Simulation summary

Ta2RuN3 (P-6), at the lattice parameters of Ta2NbN3
functional: revPBE
density of states within about 0.2 eV of the Fermi level: 0.721 states/eV per atom

AuIn (R-3m)
functional: DFT-PBE
remark: doubtful: it relaxed to a cell whose proportions differ from the given one's by over 8%
density of states within about 0.2 eV of the Fermi level: 0.349 states/eV per atom
mean Fermi velocity: 12.69 10⁵ m/s

Au3Ag (Pmmn)
functional: DFT-PBE
density of states within about 0.2 eV of the Fermi level: 0.341 states/eV per atom

ZrTi2Nb2N5 (R3m), [0001], [1-100] shear strain component = +3%
functional: DFT-PBE
density of states within about 0.2 eV of the Fermi level: 0.401 states/eV per atom
energy relative to the unstrained cell: 5.947 meV/atom
shear stress: 6.019 GPa

Nb2Ru3Ag (R-3m)
functional: DFT-PBE
density of states within about 0.2 eV of the Fermi level: 1.635 states/eV per atom

CdSiSe2 (P-6m2)
functional: rev-vdW-DF2
density of states within about 0.2 eV of the Fermi level: 0.254 states/eV per atom

WP (P-6m2)
functional: SCAN
density of states within about 0.2 eV of the Fermi level: 0.350 states/eV per atom
mean Fermi velocity: 7.250 10⁵ m/s

Ni4Si3Ge (Pm), -1.2% (010) biaxial strain
functional: DFT (LDA)
density of states within about 0.2 eV of the Fermi level: 0.252 states/eV per atom

LaRhGe3 (I4mm)
functional: SCAN
density of states within about 0.2 eV of the Fermi level: 0.318 states/eV per atom

In2PBi (R3m), at the lattice parameters of In2PSb
functional: DFT-r2SCAN
density of states within about 0.2 eV of the Fermi level: 0.097 states/eV per atom

Ir2GeSi (Pmn21), -3% uniaxial strain along [100]
functional: DFT-PBEsol
density of states within about 0.2 eV of the Fermi level: 0.417 states/eV per atom
energy relative to the unstrained cell: 2.667 meV/atom
uniaxial stress, positive in tension: -2.094 GPa

TiZrN2 (P4/mmm)
functional: AM05
density of states within about 0.2 eV of the Fermi level: 0.402 states/eV per atom
mean Fermi velocity: 7.543 10⁵ m/s